Calculated properties

Compound; Space group; Theory; Remark; E_f [eV atom⁻¹]
Sn₆Te₇S₂; P1, No. 1; DFT (LDA); doubtful: it includes the strain energy of another functional's geometry; -0.26